Computed values

formula; system; theory; remark; As 3d5/2 core-level binding energy (CLBE, from the surface's pre-adsorption vacuum level, aligned to one measured peak) [eV]
clean GaAs(110); "surface As atom (bonded to H and 3 Ga; 0.4 Å below the adsorbate-free surface's top heavy atom) beside reacted HCl (split into Cl (on Ga) and H (on As)), coverage = 0.74/nm2"; PBEsol ΔSCF on r²SCAN+rVV10 geometries; "its lab check passed, but had no case like this; its calibration, in a metal, may not carry over; other products may be lower"; 46.49